First-principles data

Within DFT-PBEsol, Co in P63/mmc (in biaxial tension in (0001), equal strains in the plane, free along its normal) is found to have an in-plane normal stress component parallel to [2-1-10] at the stress maximum (positive if tensile) of 28.1 GPa, a normal stress σ acting in the plane at 90° to [2-1-10], at the highest point of the stress-strain curve (σ > 0 in tension) of 28.1 GPa, a shortest interatomic distance d(Co–Co) at the highest stress for pairs that were neighbours before straining of 2.43 Å and a d_max(Co–Co) at peak stress over the neighbour pairs of the undeformed lattice of 2.75 Å.